First-principles data

A (10-10) slab of IrCo5 (P-62m, hexagonal) (11.3 Å film) was studied in HSE, where its electronic density of states near the Fermi level (within about 0.2 eV) equals 0.206 states/eV per atom, its spin polarisation of the electronic states near the Fermi level equals 12.69 % and its maximum site-projected spin moment equals 2.173 μB.